Simulation summary

LaAsSe (Pnma) by r2SCAN+rVV10 → reflectance at 450 nm 40 %, reflectance at 550 nm 35 %, reflectance at 633 nm 35 %, reflectance at 650 nm 36 %
monoclinic Y₆SnAs₃S₂ (C2/m, No. 12) by DFT-r2SCAN → imaginary dielectric function ε2 (interband only) at 0.5 eV 13, imaginary dielectric function ε2 (interband only) at 0.75 eV 7.6, imaginary dielectric function ε2 (interband only) at 1 eV 7.3, imaginary dielectric function ε2 (interband only) at 1.25 eV 7.8, imaginary dielectric function ε2 (interband only) at 1.5 eV 8.2, imaginary dielectric function ε2 (interband only) at 2 eV 6.5
Ca2Mn(AsO4)2·2H2O (P21/c) by r2SCAN+U → Mn 3d electron count per atom (filled states) 5.2, centroid of the occupied Mn 3d PDOS (E_VBM = 0) -2.07 eV, H 1s electron count per atom (filled states) 0.4, centroid of the occupied H 1s PDOS (E_VBM = 0) -8.17 eV, As 4s electron count per atom (filled states) 0.5, centroid of the occupied As 4s PDOS (E_VBM = 0) -9.37 eV
tetragonal Fr₄NpO₅ (I4, No. 79) by r2SCAN+rVV10 shifted to the HSE06 gap → refractive index n (λ → ∞) 1.86, ε∞ 3.48, real part of the complex refractive index at 589 nm 1.90, optical anisotropy Δn in the long-wavelength limit 0.082, birefringence value (Δn) at λ = 589 nm 0.086, νd 37